* B on the Al site at the 180° domain boundary on the (10-10) plane in wurtzite AlN, zigzag polarity inversion boundary (IDB*), +2% biaxial strain normal to [0001], defect charge 0 e, one defect for every 93 Å² of boundary: HSE06 on r2SCAN+rVV10 geometries (remark: not checked against measurements) binding energy to the wall (positive if they attract) 0.093 eV, size of its energy difference between the two domains 0.000 eV
* clean (0001) surface of Ru, reaction Et* + H* → C2H6 (ligand's removal by adsorbed hydrogen; following C2H6 → Et* + H*), slab model with a 1.01 nm² lateral cell: transition-state theory on rev-vdW-DF2//r2SCAN+rVV10 (remark: not checked against measurements) log10 of the rate constant of crossing the barrier in s⁻¹ (100 °C) 1.8, log10 of the rate constant of crossing the barrier in s⁻¹ (200 °C) 4.4, log10 of the rate constant of crossing the barrier in s⁻¹ (300 °C) 6.2, log10 of the rate constant of crossing the barrier in s⁻¹ (400 °C) 7.4
* R-type WS2 homobilayer with AbA BcB stacking, biaxial strain ε = -1%, site order: bottom to top, uppercase = anion: rev-vdW-DF2 (remark: not checked against measurements) electrostatic potential step (vacuum above minus below) -57.5 mV, interlayer shear mode of rigid layers 17.4 cm-1, interlayer breathing mode of rigid layers 29.5 cm-1, splitting of the top two valence bands at K 65 meV, mean electrostatic potential at the upper layer's atoms minus the lower's -56.3 mV
* cubic C (#227), [111] tensile test at a constant confining pressure of 4 GPa, other stresses relaxed, stress and strain measured from the hydrostatically compressed state: RPBE (remark: not checked against measurements) ideal tensile strength (first peak of the true stress) 83.1 GPa, engineering tensile strain at the peak stress 12.5 %
* Σ17 (410)[001] symmetric tilt grain boundary in diamond-structure silicon: HSE06 (remark: not checked against measurements) work of separation 2.43 J/m²
* fcc Rh(111) capped with a thin melt-quenched Rh2O3 layer, layer coverage 45 nm⁻², mean over 2 configurations, surface supercell area 100 Å²: r2SCAN (remark: a learned potential made the layer) mean Rh-O bond length between added atoms and the substrate 2.02 Å, mean Rh-Rh bond length between added atoms and the substrate 2.94 Å
* a free-standing (001) film of 6 cation layers cut from antipolar orthorhombic (Pbca) Hf0.5Zr0.5O2, indexed on a 10.0 × 5.2 × 5.1 Å cell, Hf and Zr in alternate planes, at +1.5% biaxial strain, bare: LDA on r2SCAN+rVV10 geometries (remark: not checked against measurements) surface energy (mean of both faces, relative to the equally strained crystal) 1.94 J/m², energy relative to the bulk monoclinic (P21/c) phase without strain 619.9 meV per cation, energy of the equally strained crystal that it was cut from relative to the bulk monoclinic (P21/c) phase without strain 73.0 meV per cation, magnitude of the difference between its faces' vacuum levels 0.01 eV
* bare non-crystalline InGaZnO4, C atom (bonded to 3 H and C; 0.6 Å above the adsorbate-free surface's top heavy atom; one of 2 alike) of intact adsorbed AlEt3, at a coverage of 0.86/nm²: PBEsol ΔSCF on r2SCAN+rVV10 geometries (remark: not checked against measurements; one small patch, and a learned potential made the glass; at best metastable, as a reacted form is lower) core-level C 1s binding-energy shift (relative to C bonded to 3 H and C in gaseous AlEt3) -0.71 eV